Computed values

Task: estimate the DFT (r2SCAN) result for Cs2PdH4F10 [P2_1/c, No. 14].
Answer: formation energy per atom -2.0 eV atom⁻¹

Q: What does r²SCAN+rVV10 give for ordered TlTe0.5S1.5 [Pnma, No. 62]?
A: The formation energy per atom is -0.3 eV atom⁻¹.

Q: What does DFT (r2SCAN) give for La5In2Ge [Pbam]?
A: The formation energy per atom is -0.6 eV atom⁻¹.

Q: What does DFT (r2SCAN) give for LaAu5Ga2 [Immm]?
A: The formation energy per atom is -0.5 eV atom⁻¹.

Task: estimate the DFT (r2SCAN) result for CoZn3 [I4/mmm, No. 139].
Answer: formation energy per atom 0.0 eV atom⁻¹

Task: estimate the DFT (r2SCAN) result for PdRh2Te2 [Ibam, No. 72].
Answer: formation energy per atom -0.3 eV atom⁻¹

Task: estimate the r²SCAN+rVV10 result for PtBi2Te [R-3m, No. 166].
Answer: formation energy per atom -0.2 eV atom⁻¹

Q: What does DFT (r2SCAN) give for CsNaNiH6 [P312]?
A: The formation energy per atom is -0.2 eV atom⁻¹.

Q: What does DFT (r2SCAN) give for GeP3 [Pmm2, No. 25]?
A: The formation energy per atom is 0.1 eV atom⁻¹.

Q: What does r²SCAN+U give for CoMnAlO4 [P4_122, No. 91]?
A: The formation energy per atom is -2.3 eV atom⁻¹.

Task: estimate the DFT (r2SCAN) result for KSn2 [P63/mmc].
Answer: formation energy per atom -0.2 eV atom⁻¹

Q: What does r²SCAN+U give for HgCoPu2O8 [Cmmm]?
A: The formation energy per atom is -2.1 eV atom⁻¹.

Q: What does DFT (r2SCAN) give for VMo4Al [C2/m]?
A: The formation energy per atom is -0.1 eV atom⁻¹.

Q: What does DFT (r2SCAN) give for Na3PdH4 [Pmn2_1, No. 31]?
A: The formation energy per atom is -0.2 eV atom⁻¹.

Q: What does r²SCAN+rVV10 give for SrYSe2 [R-3m, No. 166]?
A: The formation energy per atom is -2.2 eV atom⁻¹.

Task: estimate the DFT (r2SCAN) result for Li2SrHfF8 [I-4, No. 82].
Answer: formation energy per atom -3.8 eV atom⁻¹